First-principles data

When CdNi4Mn7F24 (Cmm2, orthorhombic) is calculated with r2SCAN+U, the magnetic moment per atom is 0.00 Bohr magnetons per atom.
We ran DFT-PBE on CsInSn2S6 (C2/m, monoclinic) and found that its enthalpy of formation is -0.66 eV per atom.
When NbVF6 (P63/mmc) is calculated with r2SCAN+U, the enthalpy of formation is -3.11 eV per atom.
We ran r2SCAN+U on LiPdCrF6 (P-31c, trigonal) and found that its enthalpy of formation is -2.56 eV per atom.